{"compound": "In2Ga3AlP6", "space_group": "Cm", "method": "GGA-PBEsol", "effective mass of electrons [mₑ]": 0.15}
{"compound": "LuWAs3", "space_group": "R-3c", "system": "at 8 GPa", "method": "WC", "electronic density of states near the Fermi level (within about 0.2 eV) [states/eV per atom]": 0.662}
{"compound": "PtGe3Se3Te", "space_group": "P4/mmm", "method": "GGA-PBEsol", "remark": "doubtful", "electronic density of states near the Fermi level (within about 0.2 eV) [states/eV per atom]": 0.251}
{"compound": "Eu3Pt7C2", "space_group": "R-3m", "method": "PBE+U", "a-axis length [angstrom]": 5.648, "lattice parameter c [angstrom]": 22.75}
{"compound": "TiTaAl4", "space_group": "Amm2", "system": "ε_[010] = -1%, uniaxial", "method": "GGA-PBEsol", "electronic density of states near the Fermi level (within about 0.2 eV) [states/eV per atom]": 0.419, "energy relative to the unstrained structure [meV atom⁻¹]": 0.887, "stress along the uniaxial loading direction (positive for tension) [GPa]": -1.775}
{"compound": "BiSbAs2O10", "space_group": "P-1", "system": "biaxially strained by -2% in the (100) plane", "method": "HSE06@PBE", "computed min. direct gap [eV]": 2.629}
{"compound": "NaTl-type LiZn", "space_group": "Fd-3m", "method": "GGA-PBEsol", "remark": "doubtful", "ρ [g/cm³]": 4.318, "mean NN distance [angstrom]": 2.624, "a-axis length [angstrom]": 6.060, "average distance from the Zn site to its 8 nearest neighbors [angstrom]": 2.624, "lab value": "a = 6.222 Å (NaTl type (B32))"}
{"compound": "Mn3Co3Sn2", "space_group": "P-4m2", "system": "-0.8% biaxial strain in the (001) plane", "method": "GGA-PBE", "net magnetization [Bohr magnetons per atom]": 1.53}
{"compound": "ordered W0.5Mo0.5S2", "space_group": "P-3m1", "method": "rev-vdW-DF2", "ΔEf [eV atom⁻¹]": -1.00}
{"compound": "Zr2HfSnTe8", "system": "two-dimensional crystal, isotropic in-plane strain of -0.8%", "method": "GGA-PBE", "remark": "doubtful", "electronic density of states near the Fermi level (within about 0.2 eV) [states/eV per atom]": 0.307}
{"compound": "GeSi2O6", "space_group": "C2", "method": "PW91", "effective mass of electrons [mₑ]": 0.54}
{"compound": "cobalt aluminate", "space_group": "Fd-3m", "system": "biaxially strained by +2.4% in the (001) plane", "method": "rigid-ion Morse (force field)", "softest optical mode frequency at q = 0 (negative if unstable) [cm⁻¹]": 180.7}